HSE06 predicts that Cd$_2$FeMn$_7$Ta$_2$ (space group Pm) (remark: doubtful: it includes the strain energy of another functional's geometry) has an E$_{mix}$ (ref. TaFe$_4$Cd and TaMn$_4$Cd, both F$\bar{4}$3m) of 0.908 meV atom⁻¹.
r2SCAN predicts that TaMn2Fe2Cd (space group C2) (remark: doubtful: it includes the strain energy of another functional's geometry) has an E$_{mix}$ (ref. TaFe$_4$Cd and TaMn$_4$Cd, both F$\bar{4}$3m) of -5.472 meV atom⁻¹.